First-principles data

the reaction Ru(C6H6)(chd)* → Ru(C6H6)* + chd* on Ru(0001) precovered with 5.0 O per nm² (1.59 nm² cell, chd: 1,3-cyclohexadiene) was studied in harmonic transition-state theory on optB88-vdW//rev-vdW-DF2 (remark: the same calculation in rev-vdW-DF2 missed its lab check on clean surfaces' barriers; the path may rise further; any barrier to entering the layer is left out; only an estimate, as no saddle converged; may be too fast, as any rise to the separated fragments isn't counted), where its decadic logarithm of the reactive sticking coefficient at 300 °C in the absence of blocking by the layer equals -1.6.

MoOCl<sub>4</sub>* → MoOCl<sub>3</sub>* + Cl* on Mo(110) precovered with 8.0 Cl/nm² (in-plane cell area 1.12 nm²) was studied in harmonic transition-state theory on RPBE//rev-vdW-DF2 (remark: the layer rearranges into a higher form than its reference, and a lower one may exist; any barrier to entering the layer is left out; only an estimate, as no saddle converged; may be too fast, as any rise to the separated fragments isn't counted), where its decadic logarithm of the reactive sticking coefficient at 300 °C in the absence of blocking by the layer equals -12.3.